{"formula": "Ag2TaNbO6", "sg": "R32", "case": "2 + 2 superlattice", "xc": "DFT (PBEsol)", "volume [Å³ per atom]": 11.9}
{"formula": "GeC", "sg": "P-6m2", "xc": "rev-vdW-DF2", "volume [Å³ per atom]": 15.7}